Relaxed structures from a DFT study of these cases:
- an N vacancy with added 2 H near the interface of Si3N4 on the polar faces of GaN
- an N vacancy near the interface of Si3N4 on the polar faces of GaN

They can include metastable forms and reference structures, such as a clean host or a free molecule. Learned potentials proposed many of the starting structures, and made any amorphous part.

A periodic cell (Ga75H23N145Si50, charge +3), relaxed in r2SCAN:
293
Lattice="11.4786 0 0 -0.4415 11.4701 0 -0.2932 -0.2245 23.9293" pbc="T T T"
H 7.196 10.328 0.02
N 3.019 5.889 0.381
N 10.181 1.231 0.459
N 9.171 4.365 0.701
N -0.065 6.533 0.735
N 1.688 0.435 0.817
N 6.994 1.953 0.772
N 3.861 2.732 0.817
N 6.124 4.983 0.753
N 5.252 8.115 0.844
N 10.537 9.611 0.808
N 4.309 11.09 0.776
N 0.774 3.562 0.851
N 8.284 7.349 0.917
N 2.159 8.891 0.903
N 7.418 10.405 1.004
Ga 8.729 2.467 1.277
Ga 4.771 6.304 1.297
Ga 9.232 10.961 1.327
Ga 3.371 0.894 1.45
Ga 0.408 1.652 1.397
Ga 5.714 3.161 1.416
Ga 2.583 4.062 1.392
Ga 1.696 7.103 1.391
Ga 10.076 7.853 1.439
Ga 0.816 10.208 1.423
Ga 6.532 0.273 1.465
Ga 10.903 4.797 1.51
Ga 7.846 5.557 1.47
Ga 3.917 9.366 1.519
Ga 6.993 8.622 1.555
N 0.356 1.741 3.347
N 8.784 2.498 3.274
N 2.573 4.054 3.31
N 4.755 6.313 3.254
N 1.695 7.067 3.318
N 9.21 10.936 3.299
N 6.522 0.198 3.402
N 3.462 0.957 3.39
N 5.65 3.261 3.354
N 10.945 4.805 3.394
N 7.859 5.55 3.376
N 10.086 7.847 3.361
N 6.984 8.605 3.45
N 3.898 9.372 3.419
N 0.797 10.127 3.378
Ga 1.678 0.45 4.011
Ga 10.082 1.234 4.004
Ga 7.003 1.992 3.975
Ga 3.894 2.745 4.002
Ga 0.805 3.509 4.002
Ga 9.178 4.255 4.015
Ga 6.073 5.04 3.984
Ga 3.018 5.814 4.004
Ga -0.071 6.588 4.032
Ga 8.326 7.332 4.042
Ga 5.209 8.079 4.033
Ga 2.111 8.869 4.023
Ga 10.514 9.655 4.008
Ga 7.443 10.424 4.012
Ga 4.335 11.169 4.066
N 6.99 1.992 5.929
N 3.879 2.754 5.946
N 0.809 3.514 5.942
N 9.193 4.277 5.946
N 6.087 5.048 5.921
N 3.01 5.808 5.936
N 10.513 9.648 5.949
N 1.676 0.456 5.965
N 10.081 1.226 5.954
N -0.076 6.583 5.963
N 8.323 7.343 5.965
N 5.207 8.085 5.959
N 2.112 8.867 5.958
N 7.439 10.412 5.954
N 4.326 11.161 5.998
Ga 6.547 0.209 6.595
Ga 3.432 0.973 6.615
Ga 0.367 1.734 6.622
Ga 8.749 2.492 6.59
Ga 5.655 3.257 6.571
Ga 2.564 4.028 6.606
Ga 10.965 4.787 6.594
Ga 7.857 5.554 6.568
Ga 4.771 6.305 6.607
Ga 1.695 7.087 6.605
Ga 10.084 7.877 6.611
Ga 6.981 8.623 6.575
Ga 3.879 9.363 6.599
Ga 0.795 10.147 6.624
Ga 9.201 10.914 6.616
N 8.745 2.501 8.529
N 5.649 3.251 8.52
N 10.973 4.79 8.541
N 7.854 5.566 8.499
N 4.769 6.295 8.543
N 1.699 7.088 8.538
N 6.97 8.625 8.512
N 3.873 9.348 8.536
N 6.535 0.195 8.551
N 3.429 0.972 8.572
N 0.374 1.734 8.589
N 2.561 4.028 8.554
N 10.085 7.902 8.554
N 0.803 10.145 8.588
N 9.203 10.915 8.566
Ga 9.181 4.303 9.127
Ga -0.076 6.602 9.142
Ga 8.306 7.355 9.123
Ga 4.306 11.13 9.134
Ga 10.069 1.235 9.19
Ga 6.979 1.99 9.159
Ga 3.887 2.763 9.185
Ga 0.815 3.518 9.239
Ga 6.107 5.027 9.161
Ga 2.999 5.808 9.206
Ga 5.215 8.085 9.152
Ga 2.117 8.858 9.225
Ga 7.435 10.39 9.171
Ga 1.677 0.44 9.257
Ga 10.528 9.679 9.279
N 8.304 7.381 11.04
N 10.053 1.26 11.126
N 6.978 1.971 11.117
N 9.165 4.34 11.052
N 6.112 4.998 11.112
N 2.994 5.806 11.149
N -0.088 6.639 11.061
N 5.22 8.055 11.093
N 7.429 10.385 11.132
N 4.264 11.081 11.085
N 3.886 2.758 11.154
N 0.813 3.53 11.236
N 2.125 8.83 11.182
N 1.694 0.42 11.266
N 10.538 9.746 11.304
Ga 6.486 0.159 11.622
Ga 10.928 4.865 11.636
Ga 3.475 0.959 11.67
Ga 8.751 2.564 11.698
Ga 7.846 5.629 11.723
Ga 4.779 6.264 11.734
Ga 10.05 7.907 11.718
Ga 6.97 8.595 11.722
Ga 0.331 1.72 11.848
Ga 5.667 3.228 11.751
Ga 1.652 7.045 11.814
Ga 3.902 9.276 11.764
Ga 9.124 11.012 11.843
Ga 2.587 4.058 11.908
Ga 0.897 10.084 12.016
H 3.888 1.167 13.448
H 0.214 1.5 13.39
N 6.135 0.013 13.454
N 8.858 2.934 13.57
N 10.731 5.182 13.56
N 8.03 5.785 13.649
N 4.993 6.119 13.643
N 9.937 7.834 13.615
N 6.933 8.331 13.638
N 1.369 7.083 13.743
N 9.029 0.023 13.846
N 5.555 3.092 13.818
N 2.978 4.229 13.774
N 4.001 8.682 13.78
H -0.061 4.534 13.972
N 1.495 9.761 13.963
H 6.536 3.236 14.081
Si 9.088 4.566 14.087
Si -0.282 6.828 14.203
Si 8.348 7.429 14.173
H 4.183 9.61 14.193
Si 5.25 1.24 14.3
Si 4.576 4.627 14.34
Si 5.442 7.637 14.256
H 0.407 2.652 14.386
H 9.308 10.993 14.44
Si 2.337 8.303 14.492
Si 6.977 11.124 14.495
Si 8.854 1.681 14.719
N 0.542 3.368 15.109
Si 2.168 3.86 15.214
Si 0.764 10.436 15.287
N 7.284 1.299 15.356
N 1.554 0.622 15.591
N 10.524 10.696 15.636
N 4.728 0.498 15.826
N 3.301 2.663 15.827
N 9.182 4.312 15.759
N 10.112 1.833 15.905
N -0.458 6.753 15.929
N 8.393 7.845 15.891
N 5.597 7.777 15.972
N 6.749 10.348 15.974
Si 10.61 3.45 16.145
N 4.737 4.75 16.095
N 2.761 8.01 16.241
Si -0.083 0.8 16.278
Si 3.068 1.071 16.267
N 1.993 5.203 16.337
H 9.049 5.118 16.354
Si 6.983 8.711 16.458
Si 6.456 0.48 16.66
N 0.93 9.626 16.831
Si 4.507 3.233 16.906
Si 9.759 7.552 16.88
Si 0.508 5.728 16.996
Si 4.288 7.942 17.048
Si 3.459 5.315 17.211
Si 10.865 10.175 17.253
N 5.768 2.167 17.584
H 6.606 2.76 17.631
N -0.347 4.207 17.565
Si 1.678 8.367 17.645
H 4.527 9.166 17.822
N 2.746 1.232 17.944
H 6.981 6.06 17.871
N -0.162 0.294 17.991
N 10.114 8.903 17.992
N 9.568 6.421 18.137
N 3.53 3.904 18.189
N 3.963 6.605 18.206
N 7.105 8.835 18.17
N 7.189 0.307 18.283
N 0.798 6.917 18.258
H 2.387 0.41 18.408
Si 8.098 6.015 18.835
Si 2.72 2.625 18.938
Si 7.504 10.371 18.922
Si 10.194 3.931 19.039
H 8.787 2.202 19.065
N 2.315 9.062 19.136
Si 6.047 1.219 19.238
N 9.79 2.253 19.201
Si 10.884 6.635 19.284
N 8.482 4.447 19.408
H 3.154 8.565 19.42
Si 10.447 0.681 19.456
N 9.085 10.655 19.622
Si 6.589 8.145 19.705
Si 10.211 9.272 19.722
Si 4.327 6.268 19.92
N 5.097 -0.079 19.952
N 1.331 2.973 19.954
N -0.302 5.088 19.971
N 3.859 2.285 20.156
N 5.517 4.92 20.177
N 7.651 6.932 20.242
N 6.458 2.522 20.311
N 4.975 7.915 20.279
N 6.723 9.765 20.346
Si 7.186 4.075 20.446
N 10.208 7.71 20.432
N 2.231 0.31 20.519
Si 1.824 10.045 20.471
Si 1.218 4.609 20.58
N 0.122 9.843 20.582
Si 4.94 3.384 20.729
Si 3.862 0.712 20.798
Si 4.901 9.742 20.838
N 2.776 5.623 20.886
Si 1.205 1.557 21.075
H -0.215 10.654 21.117
N 11.079 0.888 21.196
Si 8.847 7.385 21.453
N 3.238 9.852 21.62
H 1.041 8.074 21.933
Si 7.372 10.089 21.937
N 8.418 0.291 22.167
N 7.405 4.282 22.187
N 8.364 8.762 22.3
N 4.583 3.612 22.407
N 0.796 4.827 22.402
N 9.556 5.985 22.399
N 5.615 10.12 22.44
N 4.159 0.91 22.474
Si 9.872 1.22 22.523
N 1.744 2.317 22.54
N 10.186 3.029 22.521
N 1.042 7.228 22.482
H 7.637 0.795 22.608
Si 2.222 5.92 22.564
H 5.514 6.09 22.557
Si 8.987 4.346 22.874
Si 5.84 4.692 22.941
Si -0.303 6.244 22.906
Si 3.504 2.372 23.029
Si 4.112 10.796 22.963
Si 0.399 3.274 23.074
H 10.162 9.353 23.715
H 7.972 7.279 23.835
H 5.028 8.023 23.762
H 1.878 8.672 23.814

A periodic cell (Ga75H23N145Si50, charge +3), relaxed in r2SCAN:
293
Lattice="11.4786 0 0 -0.4415 11.4701 0 -0.2932 -0.2245 23.9293" pbc="T T T"
H 7.318 10.348 0.038
N 10.198 1.2 0.443
N 6.99 1.89 0.743
N 9.188 4.361 0.682
N 6.133 4.948 0.747
N 0.008 6.554 0.678
N 1.733 0.419 0.841
N 3.867 2.713 0.844
N 0.777 3.544 0.85
N 3.061 5.789 0.813
N 10.581 9.599 0.803
N 8.321 7.33 0.912
N 5.288 8.079 0.888
N 2.209 8.869 0.881
N 4.428 11.162 0.937
N 7.475 10.386 1.032
Ga 8.754 2.463 1.243
Ga 0.438 1.656 1.38
Ga 5.719 3.143 1.426
Ga 4.755 6.257 1.413
Ga 1.799 7.03 1.414
Ga 10.134 7.823 1.41
Ga 0.869 10.181 1.427
Ga 9.294 10.942 1.351
Ga 3.38 0.923 1.525
Ga 2.595 4.104 1.472
Ga 10.944 4.813 1.483
Ga 7.854 5.538 1.456
Ga 3.96 9.342 1.515
Ga 6.671 0.266 1.643
Ga 7.028 8.592 1.565
N 8.791 2.486 3.246
N 0.366 1.729 3.339
N 10.107 7.836 3.34
N 9.239 10.924 3.311
N 3.483 0.948 3.441
N 5.673 3.241 3.362
N 2.58 4.002 3.398
N 10.966 4.805 3.374
N 7.878 5.535 3.366
N 4.816 6.308 3.367
N 1.701 7.08 3.366
N 3.927 9.366 3.42
N 0.825 10.119 3.379
N 6.576 0.191 3.512
N 7.015 8.601 3.459
Ga 1.683 0.443 4.017
Ga 10.098 1.229 3.995
Ga 7.03 2.008 4.022
Ga 3.909 2.74 4.043
Ga 0.814 3.496 4.012
Ga 9.205 4.251 3.992
Ga 6.105 5.025 4.015
Ga 3.032 5.802 4.002
Ga -0.049 6.586 4.032
Ga 8.352 7.316 4.031
Ga 2.134 8.856 4.032
Ga 10.545 9.634 4
Ga 5.24 8.073 4.059
Ga 7.495 10.392 4.058
Ga 4.35 11.149 4.088
N 10.083 1.222 5.945
N 9.202 4.267 5.929
N 6.105 5.03 5.946
N 3.016 5.801 5.946
N 10.522 9.641 5.941
N 1.679 0.454 5.969
N 7.003 1.992 5.957
N 3.897 2.746 5.979
N 0.804 3.507 5.952
N -0.076 6.576 5.964
N 8.332 7.333 5.957
N 5.223 8.087 5.981
N 2.125 8.868 5.966
N 7.457 10.399 5.982
N 4.337 11.155 6.013
Ga 6.559 0.202 6.598
Ga 3.438 0.966 6.615
Ga 0.366 1.732 6.616
Ga 8.763 2.492 6.593
Ga 5.664 3.252 6.595
Ga 2.566 4.025 6.599
Ga 10.967 4.784 6.588
Ga 7.871 5.545 6.563
Ga 4.776 6.296 6.596
Ga 1.7 7.079 6.588
Ga 10.09 7.87 6.601
Ga 6.995 8.61 6.583
Ga 3.889 9.358 6.603
Ga 0.801 10.142 6.614
Ga 9.217 10.91 6.616
N 8.742 2.5 8.528
N 5.647 3.246 8.535
N 2.553 4.024 8.549
N 10.964 4.79 8.535
N 7.853 5.565 8.493
N 4.765 6.29 8.536
N 1.69 7.082 8.521
N 10.079 7.904 8.542
N 6.971 8.623 8.514
N 3.873 9.348 8.533
N 6.532 0.195 8.55
N 3.425 0.969 8.569
N 0.362 1.736 8.577
N 0.793 10.143 8.573
N 9.198 10.918 8.562
Ga 9.175 4.301 9.117
Ga 6.103 5.027 9.148
Ga -0.084 6.603 9.122
Ga 8.305 7.352 9.111
Ga 5.212 8.079 9.129
Ga 4.304 11.13 9.12
Ga 1.665 0.443 9.223
Ga 10.064 1.237 9.184
Ga 6.977 1.986 9.158
Ga 3.878 2.764 9.172
Ga 0.806 3.518 9.222
Ga 2.99 5.807 9.183
Ga 2.111 8.852 9.187
Ga 7.43 10.391 9.162
Ga 10.517 9.678 9.261
N 9.146 4.34 11.037
N -0.111 6.643 11.041
N 8.29 7.383 11.025
N 10.037 1.267 11.117
N 6.964 1.969 11.116
N 3.867 2.759 11.143
N 6.095 4.997 11.098
N 2.972 5.808 11.128
N 5.205 8.054 11.064
N 2.109 8.826 11.131
N 7.403 10.394 11.123
N 4.249 11.086 11.072
N 1.667 0.433 11.218
N 0.792 3.534 11.219
N 10.511 9.754 11.279
Ga 6.464 0.165 11.627
Ga 3.444 0.958 11.613
Ga 10.907 4.869 11.609
Ga 8.733 2.568 11.69
Ga 5.65 3.227 11.73
Ga 7.827 5.629 11.696
Ga 4.758 6.266 11.696
Ga 10.031 7.916 11.698
Ga 6.952 8.6 11.687
Ga 3.881 9.277 11.711
Ga 0.314 1.725 11.825
Ga 1.628 7.051 11.775
Ga 9.094 11.024 11.831
Ga 2.563 4.061 11.877
Ga 0.88 10.095 11.927
H 3.788 1.171 13.44
H 0.219 1.5 13.37
N 6.074 0.044 13.461
N 10.702 5.191 13.527
N 8.822 2.957 13.555
N 7.995 5.789 13.618
N 4.959 6.129 13.606
N 9.903 7.844 13.598
N 6.901 8.335 13.593
N 2.945 4.239 13.745
N 1.329 7.124 13.708
N 3.977 8.708 13.71
N 8.953 0.077 13.802
N 5.501 3.083 13.798
N 1.486 9.832 13.817
H -0.09 4.547 13.943
H 6.482 3.2 14.078
Si 9.057 4.581 14.065
Si 8.304 7.429 14.128
H 4.174 9.636 14.115
Si -0.314 6.832 14.169
Si 5.41 7.653 14.197
Si 5.127 1.241 14.263
Si 4.546 4.636 14.293
H 0.373 2.681 14.35
Si 2.303 8.366 14.395
H 9.256 11.061 14.409
Si 6.93 11.181 14.496
Si 8.812 1.712 14.708
N 0.513 3.386 15.083
Si 0.637 10.451 15.097
Si 2.136 3.878 15.181
N 7.271 1.322 15.387
N 10.41 10.803 15.46
N 1.518 0.58 15.571
N 9.15 4.332 15.74
N 4.666 0.508 15.819
N 3.25 2.665 15.805
N 8.329 7.816 15.846
N 10.08 1.872 15.886
N 10.963 6.691 15.887
N 5.559 7.806 15.906
N 4.709 4.75 16.042
N 6.723 10.368 15.963
Si 10.58 3.477 16.12
N 2.74 8.097 16.14
Si -0.122 0.824 16.215
Si 3.004 1.075 16.252
H 9.005 5.133 16.335
N 1.976 5.232 16.304
Si 6.944 8.722 16.416
N 0.607 9.397 16.451
Si 6.382 0.512 16.648
Si 4.48 3.246 16.848
Si 9.695 7.497 16.811
Si 0.487 5.738 16.968
Si 4.252 7.968 16.968
Si 10.687 10.133 17.034
Si 3.449 5.324 17.156
Si 1.554 8.419 17.405
N 5.71 2.194 17.55
N -0.34 4.206 17.543
H 6.556 2.768 17.638
H 4.523 9.181 17.756
N -0.216 0.214 17.886
N 2.607 1.259 17.921
H 6.961 6.004 17.859
N 9.946 8.904 17.856
N 9.536 6.384 18.092
N 3.996 6.628 18.088
N 7.038 8.834 18.141
N 3.522 3.92 18.162
N 0.755 7.007 18.192
N 6.949 0.276 18.308
H 2.123 0.468 18.324
H 3.114 9.769 18.441
N 2.156 9.489 18.63
Si 8.083 5.969 18.821
Si 2.731 2.64 18.917
Si 7.358 10.388 18.898
Si 10.215 3.939 19.017
N 9.828 2.248 19.139
Si 5.819 1.247 19.245
Si 10.853 6.652 19.228
H 8.821 2.228 19.274
Si 10.422 0.644 19.372
N 8.493 4.419 19.421
Si 10.047 9.271 19.548
N 8.963 10.683 19.53
Si 6.607 8.117 19.673
Si 4.34 6.277 19.779
N -0.257 5.12 19.912
N 4.051 2.119 19.962
N 4.483 11.176 20.007
N 1.493 3.027 20.069
N 5.47 4.882 20.122
N 7.631 6.886 20.223
N 5.002 7.861 20.227
Si 1.663 10.028 20.172
N 6.472 2.48 20.324
N 10.108 7.742 20.317
N 6.655 9.732 20.348
N -0.008 9.87 20.302
Si 7.191 4.042 20.454
N 2.204 0.244 20.607
N 2.696 6.038 20.608
Si 4.955 3.345 20.712
Si 1.228 4.703 20.682
Si 3.818 0.65 20.817
Si 4.79 9.577 20.8
H -0.308 10.602 20.964
Si 1.175 1.538 21.114
N 11.051 0.856 21.151
N 2.839 9.113 21.221
Si 2.233 7.514 21.335
Si 8.847 7.34 21.43
Si 7.374 10.046 21.893
H 0.281 8.366 22.047
N 8.396 0.241 22.165
N 7.376 4.283 22.183
N 0.75 7.466 22.152
N 8.346 8.731 22.268
N 4.519 3.571 22.357
N 0.777 4.822 22.362
N 9.594 5.972 22.366
N 5.49 10.057 22.427
N 4.126 0.881 22.485
Si 9.862 1.202 22.517
N 10.154 2.994 22.503
H 5.457 6.066 22.53
H 7.629 0.771 22.597
N 1.71 2.263 22.581
Si 8.988 4.347 22.851
Si 5.787 4.686 22.94
Si -0.198 6.171 22.854
Si 3.425 2.391 23.076
Si 0.397 3.323 23.068
Si 4.543 11.158 23.262
H 10.196 9.361 23.714
H 7.997 7.248 23.83
H 5.042 7.92 23.8
H 1.928 8.673 23.793

A periodic cell (Ga75H23N145Si50, charge +2, net moment 1 μB), relaxed in r2SCAN:
293
Lattice="11.4786 0 0 -0.4415 11.4701 0 -0.2932 -0.2245 23.9293" pbc="T T T"
H 7.183 10.311 0.014
N 10.174 1.233 0.448
N 2.98 5.832 0.594
N 9.168 4.364 0.695
N -0.061 6.532 0.727
N 1.681 0.425 0.82
N 6.986 1.948 0.779
N 3.852 2.725 0.823
N 0.774 3.556 0.843
N 6.115 4.978 0.76
N 10.528 9.606 0.803
N 4.3 11.077 0.769
N 8.279 7.342 0.916
N 5.239 8.089 0.864
N 2.143 8.863 0.915
N 7.409 10.395 0.996
Ga 8.724 2.469 1.262
Ga 4.726 6.279 1.336
Ga 9.224 10.958 1.31
Ga 3.366 0.894 1.44
Ga 0.407 1.662 1.374
Ga 5.701 3.159 1.412
Ga 2.579 4.085 1.423
Ga 1.705 7.056 1.427
Ga 10.081 7.837 1.421
Ga 0.813 10.193 1.413
Ga 6.523 0.264 1.455
Ga 10.909 4.796 1.495
Ga 7.837 5.548 1.464
Ga 6.979 8.608 1.544
Ga 3.903 9.347 1.511
N 0.347 1.736 3.337
N 8.777 2.493 3.268
N 4.758 6.305 3.301
N 9.201 10.931 3.289
N 6.514 0.19 3.397
N 3.457 0.948 3.388
N 5.642 3.254 3.358
N 2.563 4.028 3.352
N 10.941 4.8 3.389
N 7.854 5.543 3.376
N 1.679 7.066 3.363
N 10.078 7.841 3.353
N 6.977 8.6 3.446
N 3.89 9.364 3.419
N 0.79 10.121 3.376
Ga 1.669 0.446 3.995
Ga 10.076 1.228 3.989
Ga 6.996 1.987 3.962
Ga 3.886 2.735 4.005
Ga 0.797 3.499 4.002
Ga 9.176 4.25 4.004
Ga 6.07 5.032 3.99
Ga 3.008 5.801 4.012
Ga -0.083 6.582 4.035
Ga 8.319 7.327 4.03
Ga 5.203 8.072 4.034
Ga 2.102 8.863 4.025
Ga 10.506 9.648 3.993
Ga 7.436 10.417 3.999
Ga 4.326 11.158 4.056
N 10.074 1.221 5.946
N 6.984 1.985 5.923
N 0.797 3.508 5.948
N 9.186 4.272 5.941
N 6.083 5.04 5.93
N 3.001 5.802 5.95
N 10.505 9.644 5.942
N 7.432 10.408 5.947
N 1.668 0.453 5.958
N 3.875 2.745 5.955
N -0.089 6.577 5.969
N 8.315 7.339 5.96
N 5.201 8.083 5.965
N 2.104 8.866 5.964
N 4.319 11.156 5.994
Ga 6.54 0.204 6.584
Ga 3.424 0.965 6.607
Ga 0.358 1.728 6.614
Ga 8.742 2.487 6.578
Ga 5.65 3.25 6.567
Ga 2.556 4.02 6.601
Ga 10.956 4.782 6.59
Ga 7.852 5.55 6.561
Ga 4.764 6.3 6.601
Ga 1.686 7.083 6.599
Ga 10.074 7.874 6.603
Ga 6.974 8.62 6.567
Ga 3.872 9.36 6.595
Ga 0.786 10.145 6.615
Ga 9.193 10.91 6.603
N 6.527 0.192 8.544
N 8.738 2.498 8.522
N 5.643 3.247 8.518
N 10.965 4.787 8.541
N 7.848 5.564 8.494
N 4.763 6.293 8.542
N 1.69 7.086 8.535
N 10.076 7.902 8.549
N 6.963 8.624 8.507
N 3.865 9.346 8.534
N 3.421 0.967 8.568
N 0.365 1.73 8.584
N 2.553 4.023 8.553
N 0.793 10.143 8.582
N 9.194 10.913 8.558
Ga 9.173 4.3 9.12
Ga -0.085 6.601 9.134
Ga 8.299 7.353 9.115
Ga 5.208 8.083 9.142
Ga 4.3 11.128 9.127
Ga 1.668 0.437 9.249
Ga 10.061 1.233 9.181
Ga 6.973 1.986 9.151
Ga 3.879 2.76 9.177
Ga 0.807 3.515 9.232
Ga 6.101 5.024 9.152
Ga 2.991 5.806 9.196
Ga 2.108 8.857 9.216
Ga 7.428 10.388 9.162
Ga 10.519 9.678 9.271
N 9.156 4.34 11.045
N 8.296 7.38 11.031
N 10.045 1.26 11.118
N 6.972 1.971 11.109
N 3.878 2.757 11.146
N 6.105 4.997 11.104
N 2.985 5.806 11.14
N -0.096 6.639 11.053
N 5.213 8.056 11.083
N 7.421 10.386 11.125
N 4.258 11.08 11.079
N 0.804 3.529 11.231
N 2.116 8.831 11.173
N 1.684 0.419 11.259
N 10.529 9.747 11.297
Ga 6.479 0.16 11.617
Ga 10.92 4.866 11.628
Ga 3.465 0.958 11.658
Ga 8.744 2.564 11.691
Ga 5.66 3.227 11.741
Ga 7.838 5.629 11.716
Ga 4.771 6.264 11.722
Ga 10.041 7.908 11.708
Ga 6.963 8.595 11.711
Ga 0.322 1.719 11.841
Ga 1.643 7.046 11.804
Ga 3.893 9.275 11.754
Ga 9.115 11.013 11.839
Ga 2.579 4.058 11.897
Ga 0.889 10.084 12.01
N 6.128 0.026 13.449
H 3.867 1.165 13.439
H 0.204 1.496 13.382
N 8.853 2.94 13.561
N 10.723 5.187 13.55
N 8.023 5.788 13.64
N 4.986 6.123 13.628
N 9.928 7.838 13.603
N 6.926 8.331 13.621
N 1.359 7.09 13.73
N 9.021 0.031 13.837
N 5.544 3.09 13.803
N 2.971 4.235 13.759
N 3.993 8.687 13.763
N 1.485 9.769 13.949
H -0.069 4.54 13.965
H 6.525 3.228 14.07
Si 9.081 4.571 14.08
Si -0.291 6.833 14.193
Si 8.34 7.434 14.164
Si 5.436 7.642 14.241
H 4.176 9.613 14.18
Si 5.223 1.242 14.287
Si 4.57 4.63 14.325
H 0.401 2.656 14.378
H 9.3 11.002 14.434
Si 2.328 8.31 14.48
Si 6.969 11.142 14.493
Si 8.852 1.689 14.713
N 0.536 3.377 15.094
Si 2.162 3.866 15.201
Si 0.755 10.444 15.276
N 7.289 1.308 15.355
N 1.548 0.628 15.578
N 10.517 10.707 15.62
N 4.719 0.504 15.816
N 3.296 2.664 15.804
N 9.177 4.317 15.751
N 10.113 1.843 15.892
N 11.009 6.756 15.915
N 5.592 7.788 15.95
N 8.385 7.851 15.878
N 6.742 10.357 15.965
Si 10.607 3.459 16.138
N 4.734 4.749 16.073
N 2.752 8.027 16.219
Si -0.086 0.808 16.269
Si 3.058 1.078 16.26
H 9.041 5.119 16.349
N 1.988 5.212 16.319
Si 6.976 8.72 16.449
Si 6.451 0.496 16.658
N 0.918 9.632 16.815
Si 4.502 3.234 16.888
Si 9.75 7.558 16.872
Si 0.503 5.736 16.986
Si 4.281 7.954 17.024
Si 3.458 5.319 17.19
Si 10.854 10.183 17.239
N 5.765 2.172 17.567
H 6.599 2.769 17.625
N -0.349 4.215 17.554
Si 1.67 8.376 17.633
H 4.518 9.182 17.79
N 2.738 1.245 17.933
H 6.977 6.071 17.869
N -0.168 0.302 17.977
N 10.097 8.914 17.972
N 9.561 6.426 18.126
N 3.529 3.906 18.162
N 3.97 6.618 18.16
N 0.785 6.933 18.238
N 7.096 8.841 18.159
N 7.177 0.313 18.278
H 2.391 0.423 18.406
Si 8.094 6.022 18.835
Si 2.717 2.638 18.934
Si 7.493 10.377 18.915
Si 10.192 3.943 19.038
H 8.776 2.219 19.098
N 2.311 9.078 19.116
Si 6.034 1.228 19.239
N 9.785 2.262 19.183
Si 10.881 6.64 19.28
Si 10.442 0.692 19.446
N 8.476 4.453 19.4
H 3.142 8.572 19.409
N 9.076 10.668 19.605
Si 6.579 8.145 19.698
Si 10.199 9.281 19.707
N 5.091 -0.074 19.945
N 1.328 2.982 19.941
Si 4.289 6.263 19.879
N -0.31 5.094 19.961
N 3.869 2.287 20.136
N 5.51 4.927 20.158
N 7.646 6.938 20.24
N 4.958 7.921 20.246
N 6.456 2.531 20.305
N 6.718 9.766 20.338
Si 7.18 4.086 20.445
N 10.191 7.724 20.407
N 2.225 0.322 20.509
Si 1.816 10.055 20.457
Si 1.238 4.643 20.556
N 0.11 9.864 20.554
Si 4.933 3.398 20.725
N 2.738 5.631 20.7
Si 3.857 0.717 20.796
Si 4.893 9.74 20.828
Si 1.202 1.577 21.062
H -0.224 10.682 21.08
N 11.075 0.902 21.181
Si 8.853 7.389 21.453
N 3.231 9.868 21.604
Si 7.37 10.098 21.928
H 0.961 8.214 22.064
N 8.42 0.305 22.152
N 7.409 4.281 22.184
N 8.366 8.773 22.291
N 4.577 3.626 22.402
N 0.874 4.874 22.38
N 9.574 5.991 22.394
N 1 7.262 22.39
N 5.61 10.127 22.428
N 4.157 0.919 22.471
Si 9.878 1.243 22.514
N 1.749 2.321 22.53
N 10.208 3.053 22.512
Si 2.379 6.113 22.451
H 7.637 0.808 22.589
H 5.559 6.103 22.553
Si 8.997 4.36 22.864
Si 5.84 4.704 22.945
Si -0.258 6.235 22.885
Si 3.498 2.384 23.032
Si 4.105 10.8 22.954
Si 0.44 3.329 23.058
H 10.154 9.346 23.71
H 7.965 7.261 23.833
H 4.98 7.952 23.775
H 1.878 8.618 23.827
